First-principles data

* amorphous InGaZnO4 surface with an OH density of 6.9 nm⁻², MoO2Cl2 adsorbed, 1.16 nm² cell: transition-state theory on r²SCAN+rVV10 (remark: not checked against measurements; one patch of a glass that a learned potential made; the adsorbed molecule has a nearly broken bond; the slab has a lower form) Arrhenius parameter E_a of molecular desorption at 250 °C 1.99 eV, log10(ν_des / s⁻¹) for desorption of the intact molecule at 250 °C 19.3, decadic logarithm of the molecular desorption rate constant in s⁻¹ at 150 °C -4.4, decadic logarithm of the molecular desorption rate constant in s⁻¹ at 250 °C 0.2, decadic logarithm of the molecular desorption rate constant in s⁻¹ at 350 °C 3.2, decadic logarithm of the molecular desorption rate constant in s⁻¹ at 450 °C 5.4
* gas-phase dissociative ionization e⁻ + Te(tBu) → Te⁺ + tBu + 2 e⁻: B2GP-PLYP-D3(BJ)//ωB97X-D3(BJ) (remark: not checked against measurements) minimum energy thermochemically required for the reaction at 0 K 10.88 eV
* sinoite (disilicon dinitride oxide), Cr incorporated on the Si sublattice, in its lowest form at each charge: DD-r²SCAN (remark: the supercell may bias an open shell's anisotropy; not checked against measurements) strain derivative of the defect formation energy, dE_f/dε, for biaxial tension in the (001) plane, q = -2, E_F at the VBM -286 meV/%, formation energy strain slope, uniaxial tension ∥ [100], q = -2, E_F − E_VBM = 0 -152 meV/%
* Mo(110)-(2×1)-O (θ = 1/2, 3-fold hollow sites), S atom (in SH; bonded to H, and to 3 Mo of the surface) of reacted H2S (split into SH (on Mo) and H (on Mo)), coverage 0.89 per nm²: RPBE ΔSCF on r²SCAN+rVV10 geometries (remark: not checked against measurements; other products may be lower) ΔE_B(S 2p3/2) relative to S bound to 2 H in H2S(g), with the adsorbate-free work function φ added to the Fermi-referenced E_B -3.13 eV
* reaction Al(N(CH3)2)2(CH3)* → Al(N(CH3)2)2* + CH3* on Al-terminated Al3Ta(110): harmonic transition-state theory on rev-vdW-DF2 (remark: this method missed its lab check on barriers) log10 of the forward rate coefficient in s⁻¹ at 200 °C 2.0, log10 of the forward rate coefficient in s⁻¹ at 300 °C 4.0, log10 of the forward rate coefficient in s⁻¹ at 400 °C 5.4, common logarithm of the rate constant of the back reaction in s⁻¹ per site, at 300 °C and unit coverages 7.6, log₁₀ of the surface reaction probability per collision from the gas phase at 300 °C 0.0
* gas-phase ion-pair formation e⁻ + SnMe2(OMe) → SnMe(OMe)⁺ + CH3⁻ + e⁻: PBE0-D3(BJ)//ωB97X-D3(BJ) (remark: not checked against measurements) minimum energy thermochemically required for the reaction at 0 K 9.30 eV
* gaseous (3-aminopropyl)triethoxysilane (APTES), C atom (bonded to 2 H and 2 C), isolated molecule: PBEsol ΔSCF on r²SCAN+rVV10 geometries C 1s BE (vs. E_vac, one-point calibration to experiment) 290.25 eV, C 1s chemical shift referenced to the carbon atom bonded to 4 H in the free CH4 molecule -0.59 eV
* aqueous cleavage of the Si-O bond of SiF2-O in the ring SiF2O(SiH2O) (a cluster model of strained SiO2) by water, 3 further explicit waters, in pure water, associative path: LC-ωPBE-D3(BJ)/SMD//B3LYP-D4 (remark: this method missed its lab check; in ωB97M-V/SMD it lies below a neighboring minimum, so is no barrier from that side) ΔG of TS2 vs. separated reactants (H transfer, 25 °C) -42.9 kJ mol⁻¹, ΔG(TS3, Si–O cleavage + H transfer) vs. separated reactants at 25 °C -48.1 kJ mol⁻¹
* solid Si4O4Cl8 (SMILES Cl[Si]1(Cl)O[Si](Cl)(Cl)O[Si](Cl)(Cl)O[Si](Cl)(Cl)O1), molecular crystal, space group P-1, 1 formula unit per primitive cell: r²SCAN-D4//rev-vdW-DF2 (remark: the same calculation in rev-vdW-DF2 missed its lab check on differences between like compounds; melting and decomposition are ignored; a very soft mode may overstate the entropy and pressure) log₁₀[p_vap(25 °C)/Pa] 0.4, log₁₀[p_vap(75 °C)/Pa] 3.0, log₁₀[p_vap(125 °C)/Pa] 4.8, subl. temp. (VP = 1 mmHg) 330 K
* dissociative (e,2e) reaction of gas-phase BO2 leading to neutral BO and the O⁺ ion: CCSD(T)//ωB97X-D3(BJ) (remark: not checked against measurements) minimum energy thermochemically required for the reaction at 0 K 18.93 eV
* (0001) plane of graphite, one impact of a neutral 48 eV Ar atom, incident along the normal, aimed at a point 0.1 Å from the highest C atom, on a line that passes 0.10 Å from C at the top and 1.36 Å from C at the top, slab at 0 K: r²SCAN molecular dynamics (remark: not checked against measurements; one trajectory, not a mean) reflected Ar kinetic energy 5.71 eV, scattered Ar energy normalized to its incident energy 11.9 %, off-normal exit angle of the reflected Ar projectile 3 degrees, scattering angle θ of reflected argon (from the direction of incidence) 177 degrees
* regular Ga-O bond near the interface of amorphous Al2O3 on β-Ga2O3(-201), 1.8 Å into the β-Ga2O3 from interface 1, total charge 0, reaction: Ga-O + H2 → Ga-H + H-O: r²SCAN+rVV10 (remark: one path at one site in one model; an end point may not be fully relaxed; the products have a lower arrangement; not checked against measurements) energy of the transition state relative to the final state 0.21 eV
* dissociation of adsorbed CCHCHCHCHC into adsorbed CHCHCHC and adsorbed CHC on the Ru/Si-terminated (110) surface of CsCl-type RuSi: harmonic transition-state theory on rev-vdW-DF2 (remark: this method missed its lab check on barriers) log10 of the forward rate coefficient in s⁻¹ at 200 °C -0.8, log10 of the forward rate coefficient in s⁻¹ at 300 °C 1.6, log10 of the forward rate coefficient in s⁻¹ at 400 °C 3.4, common logarithm of the rate constant of the back reaction in s⁻¹ per site, at 300 °C and unit coverages 7.6
* a free-standing (-101) film of 8 cation layers cut from monoclinic (P21/c) Hf0.5Zr0.5O2, Hf and Zr in alternate planes, with 5 H2O taken up on each face per 35 Å² cell: LDA on r²SCAN+rVV10 geometries (remark: not checked against measurements; some molecules are loosely bound and turn easily; sensitive to the arrangement of H) magnitude of the vacuum-level step across the film 0.00 eV
* amorphous HfO2 surface with an OH density of 6.7 nm⁻², (cyclopentadienyl)tris(dimethylamido)hafnium adsorbed on a full inhibitor layer of butanoic acid (bound by nPrCOOH + OH* → C4H7O2* + H2O; 5.0 per nm²), less one molecule per cell,, 1.19 nm² cell: HSE06-D3(BJ)//r²SCAN+rVV10 (remark: not checked against measurements; one patch of a glass that a learned potential made) energy change on adsorption of the intact molecule (negative if bound) -0.97 eV
* one Ti atom on free-standing monolayer 1H-MoTe2 with O in place of one Te of the upper face: HSE06+rVV10 on r²SCAN+rVV10 geometries (remark: the same calculation in r2SCAN+rVV10 missed its lab check) binding energy at the most stable site, relative to the free atom (positive = bound) 5.49 eV, transition-state energy relative to the isolated atom, for passage through the sheet -1.33 eV, energy at the global minimum site vs. adatom on the pristine sheet -3.66 eV, energy difference between the penetration transition state and an adatom on the pristine sheet, positive if the transition state is higher 0.50 eV
* c-boron nitride, defect pair of C incorporated on the B sublattice and H at an interstitial site, charge +1, C3v symmetry, local vibrational mode: the only one, mainly a stretch of N-H: PBEsol at r²SCAN's lattice (remark: rough, as the stretch pulls hard on its neighbours) harmonic wavenumber for a supercell of 96 lattice sites with single-k-point sampling 2731 cm-1
* the gas-phase addition WOCl4 + HI → W(OH)Cl4I: transition-state theory with Eckart tunneling on ωB97M-V//ωB97X-D3(BJ) (remark: not checked against measurements; may be far slower at low pressure) log10 of the per-collision reaction probability at 100 °C in the high-pressure limit -18.8, log10 of the per-collision reaction probability at 200 °C in the high-pressure limit -15.7, log10 of the per-collision reaction probability at 300 °C in the high-pressure limit -13.7, log10 of the per-collision reaction probability at 400 °C in the high-pressure limit -12.2
* gaseous WCp⁺, quintet, cation of: (cyclopentadienyl)tungsten: ωB97X-D3(BJ) (remark: a ground state's spin is unsure; the ion may have a lower form) vibrational zero-point energy 2.291 eV
* amorphous Al2O3 surface with an OH density of 7.2 nm⁻², MoO2Cl2 adsorbed on a full inhibitor layer of HCOOH (bound by HCOOH + OH* → CHO2* + H2O; 4.5 per nm²), less one molecule per cell,, 1.11 nm² cell: transition-state theory on HSE06-D3(BJ)//r²SCAN+rVV10 (remark: not checked against measurements; one patch of a glass that a learned potential made; the slab has a lower form; with estimated vibrations) Arrhenius parameter E_a of molecular desorption at 400 °C 0.81 eV, decadic logarithm of the molecular desorption rate constant in s⁻¹ at 250 °C 9.5, decadic logarithm of the molecular desorption rate constant in s⁻¹ at 400 °C 11.2, decadic logarithm of the molecular desorption rate constant in s⁻¹ at 550 °C 12.3
* the gas-phase ion-pair formation e⁻ + TiFCl2 → TiFCl⁺ + Cl⁻ + e⁻: B2GP-PLYP-D3(BJ)//ωB97X-D3(BJ) (remark: not checked against measurements) minimum energy thermochemically required for the reaction at 0 K 9.13 eV
* gas-phase dissociation BH3(NCMe) → BH2(NCMe) + H, NCMe: acetonitrile: PBE0-D3(BJ)//ωB97X-D3(BJ) (remark: not checked against measurements) dissociation energy at 0 K 3.00 eV
* bare Al(111), Cl atom (bonded to Al, and to Al of the surface; one of 2 alike) of intact adsorbed AlCl3, coverage 0.91 per nm²: PBEsol ΔSCF on r²SCAN+rVV10 geometries (remark: its lab check passed, but had no case like this) Cl 2p3/2 core-electron binding energy (CEBE) from E_F on a scale anchored to one measured line 199.24 eV
* otherwise clean Ge(001) surface in its 2×1 reconstruction under −1.5% in-plane strain, reaction SiH2* → SiH* + H* (decomposition of an adsorbed fragment; the group's H moves to a surface Ge atom that is bonded to its site) bridging neighbouring atoms of two dimers in one row (Ge and Ge), 2.48 nm² cell: r²SCAN+rVV10 zero-point energy correction to the activation energy -0.09 eV, change in zero-point energy on reaction -0.03 eV